| formula | space group | case | functional | remark | result |
|---|---|---|---|---|---|
| V3B2(100) [P4/mbm] on a Ga2O3(100) [C2/m] substrate | - | - | r2SCAN+rVV10 with HSE06 band edges | this method failed a lab check: a barrier's change between two metals on one substrate | n-type Schottky barrier height -0.0267 eV; p-type Schottky barrier height 4.19 eV |
| P63mc MgTe(11-20) on I-42d CuInSe2(101) | - | - | r2SCAN+rVV10 with HSE06 band edges | - | valence band offset Ev(MgTe) − Ev(CuInSe2) -0.575 eV; conduction band offset Ec(MgTe) − Ec(CuInSe2) 1.80 eV |
| Pt(111)/YPO4(100) interface | - | - | r2SCAN+rVV10 with HSE06 band edges | - | n-type Schottky barrier height 4.45 eV |
| I-42d CdSnAs2(110) on Pn-3m Cu2O(110) | - | - | r2SCAN+rVV10 | - | closest atomic contact across the interface 2.31 Å |
| Sr2YNbO6 | P21/c | (10-1) surface | r²SCAN | - | γ_surf 1.18 J m-2 |
| CaRa2O3 | P-3m1, No. 164 | - | r²SCAN | - | ρ_calc 7.48 g/cc; formation energy ΔEcp relative to the most competing phases 132 meV/atom; energy of cohesion 4.88 eV per atom |
| BaAl2Te4(100) [P4/nbm] covered by CdS(10-10) [P6_3mc] | - | - | r2SCAN+rVV10 | - | W_sep 0.309 J m-2; closest atomic contact across the interface 3.05 Å; dipole-induced potential shift at the interface 0.383 eV |
| AlTaO4(010) [Pbcn]/SnO2(100) [P4_2/mnm] stack, coincidence cell 2 | - | - | r2SCAN+rVV10 with HSE06 band edges | - | valence band offset Ev(AlTaO4) − Ev(SnO2) 0.612 eV; conduction band offset Ec(AlTaO4) − Ec(SnO2) 2.74 eV |